CuPt-ordered GaAs₀.₅P₀.₅, (112̄0) surface by r2SCAN+rVV10 → ionisation energy by the slab's functional 5.24 eV, electron affinity by the slab's functional 3.90 eV
Pt₃Sn on Re-covered Pt(111) with an applied strain of −2% at 150 °C by VASP (RPBE) → d-band centre -2.79 eV, lowest exchange energy with the second layer 0.64 eV, CO adsorption energy -0.569 eV, C-O stretch of atop CO 2059 cm⁻¹, CO coverage 0.00 ML
Ca4SiP4 (P-43n) by r²SCAN → formation energy -1.23 eV per atom
BaPdTeO6 (P312) by r2SCAN+rVV10 → volume 15.1 Å³ per atom
BaSn(PO₄)₂ (C2/m) by r²SCAN → depth of the self-trapped hole's level 2.41 eV, hole self-trapping energy 0.95 eV
BiRhTe (P2₁3) by r2SCAN+rVV10 → volume 23.3 Å³ per atom
AcBO₃ (P2₁/m), (110) surface by r²SCAN → surface energy 0.65 J/m²
Pb₂Ti₇SnO₂₀ (Cmm2) by r2SCAN+rVV10 → computed band gap 1.56 eV
Cu₂MgGeO₄ (C2/c) by HSE06 → computed band gap 2.64 eV
PbCd(BO3)2 (R-3) by a calculation of effective masses (r2SCAN on HSE06+D3's structure, without spin-orbit coupling) → mean hole mass 1.60 mₑ, density-of-states mass of the electrons 0.57 mₑ, electron mass in the lightest direction 0.44 mₑ, electron mass in the heaviest direction 1.03 mₑ, electrons' distance to the next band at their edge 4.05 eV, density-of-states mass of the holes 4.79 mₑ
Y2O2S (Amm2) by r²SCAN → density 4.54 g/cm³, energy above competing phases 98 meV/atom, cohesive energy 6.79 eV/atom [experiment: Y2O2S (hexagonal, P-3m1): density 4.9 g/cm³]
SiO2: α-quartz with 1 B and 2 N added, and 1 O and 1 Si removed, structure b20e2f by our DFT code (PBEsol) → energy from the start -1.26 eV